## a-In-Zn-O (In:Zn = 1:2) containing an H_i defect, structure 3, 156 atoms per cell
HSE06 (relaxed in HSE06) + transition-state theory with r2SCAN prefactors results
remark: a learned potential made the glass; the activation energy is too high, to judge by measurements
log10 of the defect's diffusivity in cm²/s (charge +1, at 100 °C): -16.4
log10 of the defect's diffusivity in cm²/s (charge +1, at 200 °C): -13.3
log10 of the defect's diffusivity in cm²/s (charge +1, at 300 °C): -11.2
log10 of the defect's diffusivity in cm²/s (charge +1, at 400 °C): -9.8

## Ni (space group Fm-3m)
r2SCAN on rescaled PBEsol geometries results
remark: not checked against measurements
bulk ballistic conductance per area at 300 K (along [011]): 1.70 ×10¹⁵ S/m²

## gas-phase ion-pair formation e⁻ + BMe2(OCH2CF3) → BMe2⁺ + OCH2CF3⁻ + e⁻
CCSD(T)//ωB97X-D3(BJ) results
remark: not checked against measurements
thermochemical threshold energy at 0 K: 9.52 eV

## interstitial H near the interface of Si3N4 on GaN(1-100), 4.6 Å into the amorphous Si3N4 from interface 2, bonded to 1 N at charge +1, bonded to 1 Si at charge -1
HSE06 results
remark: one site in one model; one charge is only metastable; this method missed its lab check
transition level above valence band of GaN (+1/0): 6.10 eV
transition level below conduction band of GaN (+1/0): -2.89 eV
transition level above valence band of amorphous Si3N4 (+1/0): 5.17 eV
transition level below conduction band of amorphous Si3N4 (+1/0): -0.73 eV
transition level above valence band of GaN (+1/-1): 3.85 eV
transition level below conduction band of GaN (+1/-1): -0.64 eV

## the reaction cyclo[C(CHCH3)CH(O)CHCHCH]* + O* → cyclo[C(CHCH2)CH(O)CHCHCH]* + OH* on Rh(100)
r2SCAN+rVV10//rev-vdW-DF2 results
remark: not checked against measurements
reaction energy (each species adsorbed separately): -0.41 eV

## rhodium aluminide (space group Pm-3m), zirconium impurity atoms dissolved, chemical-potential range limited by precipitation of the pure elements or by vacancies forming spontaneously, without other compounds as competing phases
r2SCAN results
remark: this method missed its lab check
equilibrium activation energy of diffusion by Al vacancies, from its most stable site (Rh-rich): 2.26 eV
equilibrium activation energy of diffusion by Al vacancies, from its most stable site (Al-rich): 4.04 eV

## wurtzite beryllium oxide, F_O, net spin moment: 1 μB for charge 0, 0 μB for charge -1
HISS results
remark: one charge is never the lowest (negative U)
mass-weighted displacement ΔQ between the charge states (0/-1): 3.18 amu^½ Å
largest displacement of an atom between the charge states (0/-1): 0.54 Å

## freestanding Hf0.5Zr0.5O2 membrane with (100) faces and 6 cation layers, derived from the antipolar orthorhombic Pbca polymorph, cations ordered in alternating Hf and Zr planes, 1 HF added to each face of the 27 Å² surface cell, Miller indices for a 10.0 × 5.2 × 5.1 Å cell
one-shot HSE06 on r2SCAN+rVV10 orbitals and geometries results
remark: not checked against measurements; sensitive to the arrangement of H; the k-mesh can miss a band edge
ionisation energy (mean of both faces): 8.88 eV
electron affinity (mean of both faces): 3.13 eV
calculated band gap (counting any surface states): 5.74 eV

## iridium oxide (space group P42/mnm), molybdenum impurity atoms dissolved, chemical-potential range limited by precipitation of the pure elements or by vacancies forming spontaneously, without other compounds as competing phases
PBEsol on r2SCAN geometries results
remark: not checked against measurements
equilibrium activation energy of diffusion as an interstitial, from its most stable site (Ir-rich): 6.13 eV
equilibrium activation energy of diffusion as an interstitial, from its most stable site (O-rich): 8.78 eV

## amorphous indium gallium zinc oxide with an atomic ratio of In:Ga:Zn = 3:2:1, In atom (bonded to 6 O; 3.59 Å from the defect) at an O vacancy holding one H (charge +1; as H on metal; the missing O was bonded to 2 In and 1 Ga; nearest metals Ga at 1.8 Å, In at 2.2 Å, In at 2.3 Å, In at 3.6 Å and Ga at 3.7 Å)
r2SCAN results
remark: such values missed their lab check, which had only other elements; a learned potential made the glass
quadrupole coupling C_Q of ¹¹⁵In: -208 MHz
field-gradient asymmetry η: 0.20

## an extra La atom in amorphous La2Si2O7, charge +3, mean over cells' lowest sites
r2SCAN results
remark: this method missed its lab check; a learned potential made the glass
distance from La to its nearest atom: 2.26 Å

## V_Si near the interface of ZrO2/SiO2 on Si(001), on the Si side, 1.7 Å from interface 1 (SiO2 on the top (001) face of Si), site with 4 Si nearest neighbors
TASK results
remark: one site in one model; a nearby site is lower; a lower state of another sort isn't counted; the defect moves or rebonds away from this site; includes a wider rearrangement of the stack; the same calculation in HSE06 missed its lab check
effective correlation energy U (charge +1): 0.21 eV
effective correlation energy U (charge 0): 0.37 eV